1. GaAlTe2 (space group P6_3mc), anion: Te: optB86b-vdW reaction energy for hydrolysis to H2Te -1.12 eV per H₂O
2. Cs2Rb6K6Si4Te3F24 (space group R-3m), anion: Te: DFT (r2SCAN) reaction energy for hydrolysis to H2Te 0.07 eV per H₂O
3. Li8PbHg4Sn3Te16 (space group P-4m2), anion: Te: r²SCAN+rVV10 reaction energy for hydrolysis to H2Te 0.00 eV per H₂O